{"compound": "4H-silicon carbide", "system": "W at an interstitial site, 4H phase, charge q = 0", "method": "PBEsol", "remark": "from a small supercell, whose images affect the defect strongly; the force constants are rough", "force constant k of the W–C stretch (3 nearest C atoms) [eV/Å²]": 15.1, "force constant k of the W–Si stretch (3 nearest Si atoms) [eV/Å²]": 18.0, "k_stretch(W–C) for the 4th–6th nearest C [eV/Å²]": 6.3, "k_stretch(W–Si) for the 4th–6th nearest Si [eV/Å²]": 5.7}